First-principles data

the reaction BH3* → BH2* + H* on Mo(321) precovered with 7.2 Cl per nm², 1.11 nm² cell / rev-vdW-DF2 (remark: the layer rearranges into a higher form than its reference, and a lower one may exist) / B-H distance in the transition state (breaking bond) 1.71 Å / magnitude of the transition state's imaginary frequency (rigid slab) 429 cm-1 / net Bader charge on the adsorbate in the transition state -0.86 e
BH3(ads) → BH2(ads) + H(ads) on Me-amd-precovered (2.4 nm⁻²) Ru(10-15), 1.69 nm² cell, Me-amd: N,N'-dimethylacetamidinate / rev-vdW-DF2 / B-H distance in the transition state (breaking bond) 1.91 Å / magnitude of the transition state's imaginary frequency (rigid slab) 347 cm-1 / net Bader charge on the adsorbate in the transition state -0.39 e / zero-point correction to the forward barrier -0.08 eV